* Fe3 Mn3 Si2 Zr4(101̄0) surface (P6̄m2, #187): DFT-r2SCAN surface energy γ 2.14 J/m2